First-principles data

With r2SCAN, we obtain for Ca2Pt7InP3 (space group I-4m2, tetragonal) a mass per unit volume of 12.31 g/cm^3, an energy relative to competing phases of -34 meV atom⁻¹, a cohesive energy Ec of 5.30 eV/atom and a density of states at the Fermi level of 0.31 per eV per atom.